Within HSE06-D3(BJ)//r2SCAN+rVV10, RuO4 adsorbed on a full inhibitor layer of butyltrihydroxysilane (bound by Si(nBu)(OH)3 + NH2* → SiC4H11O3* + NH3; 3.4 per nm²) on amorphous Si3N4 with 4.3 NH2 and 4.3 NH per nm² (1.16 nm² cell) (remark: not checked against measurements; one patch of a glass that a learned potential made; the slab has a lower form) is found to have an E_ads of the molecule (negative = bound) of -0.41 eV.
Tricarbonyl(trimethylenemethane)ruthenium adsorbed on a full inhibitor layer of acetic acid (bound by AcOH + OH* → C2H3O2* + H2O; 4.5 per nm²) on hydroxylated m-ZrO2(-111), bridging OH coverage 4.5 nm⁻² (1.33 nm² supercell) was studied in rev-vdW-DF2//r2SCAN+rVV10 (remark: not checked against measurements), where its E_ads of the molecule (negative = bound) equals -0.59 eV.
Within r2SCAN+rVV10, tricarbonyl(trimethylenemethane)ruthenium adsorbed on a full inhibitor layer of butanethiol (bound by BuSH → C4H9S* + ½ H2; 5.9 per nm²), less one molecule per cell, on pristine Mo(110) (1.54 nm² supercell) (remark: not checked against measurements) is found to have an E_ads of the molecule (negative = bound) of -0.34 eV.
Within rev-vdW-DF2//r2SCAN+rVV10, RuO4 adsorbed on a full inhibitor layer of methanethiol (bound by MeSH → CH3S* + ½ H2; 6.3 per nm²), less one molecule per cell, on pristine Ru(0001) (1.57 nm² supercell) (remark: not checked against measurements; the inhibitors move aside, over an unknown barrier) is found to have an E_ads of the molecule (negative = bound) of -3.04 eV.